First-principles data

At the HISS level, tetragonal SiTaZr(100) surface [P4/nmm, no. 129] (3.8 Å film) (remark: doubtful: it includes the strain energy of another functional's geometry) shows a γ_surf of 2.65 J m⁻².
At the r2SCAN+rVV10 level, tetragonal AgMg3Sr4(110) surface [P4/mmm, no. 123] (11.4 Å film) shows a γ_surf of 0.61 J m⁻².
At the DFT-PBEsol level, the (101) surface of Hf5SnSb2 [I4/mcm] (7.5 Å film) shows a γ_surf of 1.46 J m⁻².
At the DFT-r2SCAN level, trigonal Li2N2U(10-11) surface [P-3m1, no. 164] (10.5 Å film) (remark: doubtful: it includes the strain energy of another functional's geometry) shows a γ_surf of 0.68 J m⁻².
At the DFT-HSE06 level, the (0001) surface of InSn3 [P63/mmc] (5.5 Å film) (remark: doubtful: it includes the strain energy of another functional's geometry) shows a γ_surf of 0.25 J m⁻².
At the DFT-r2SCAN level, laurionite-type BaClHO(010) surface (9.5 Å film) shows a γ_surf of 0.29 J m⁻².
At the PET-OMat-S (machine-learned potential) level, orthorhombic CuGaZr(100) surface [Pnma, no. 62] (9.7 Å film) shows a γ_surf of 1.87 J m⁻².
At the DFT-r2SCAN level, trigonal Cr2SbTe6(11-20) surface [P-31m, no. 162] (7.0 Å film) (remark: not the ground state; doubtful) shows a γ_surf of 0.42 J m⁻².
According to HISS, the (10-10) surface of Hf4In2BN [P-3m1] (11.5 Å film) (remark: doubtful: it includes the strain energy of another functional's geometry) has a γ_surf of 2.47 J m⁻².
At the r2SCAN+SOC level, orthorhombic AlPt5Zn2(100) surface [Pbam, no. 55] (10.8 Å film) (remark: doubtful: it includes the strain energy of another functional's geometry) shows a γ_surf of 1.95 J m⁻².
At the DFT (LDA) level, tetragonal MgO4Se(100) surface [I-4, no. 82] (5.4 Å film) shows a γ_surf of 0.43 J m⁻².
At the DFT (LDA) level, hexagonal N2OSnTi4(11-20) surface [P-6m2, no. 187] (4.6 Å film) (remark: doubtful: it includes the strain energy of another functional's geometry) shows a γ_surf of 2.25 J m⁻².